DFT results

oxidation of the Si–Ge bond in Si(OSiH₃)₃-GeH₃ (a cluster model of SiGe beneath its native oxide) by HO₂⁻ in aqueous solution, 3 further explicit waters, etchant at 1 mol/L, multistep oxidation / r2SCAN-D4/SMD//B3LYP-D4 (remark: this method missed its lab check) / Gibbs free energy of association of the separated reactants into the reactant complex at 25 °C: 22.9 kJ mol⁻¹ / G(adduct intermediate) − G(separated reactants) at 25 °C: -11.0 kJ mol⁻¹ / Gibbs free energy of TS2 (Ge–O bond formation, Si–Ge and O–O bond cleavage, H transfer) relative to the separated reactants at 25 °C: -11.0 kJ mol⁻¹ / ΔG(separated reactants → product complex) at 25 °C: -469.8 kJ mol⁻¹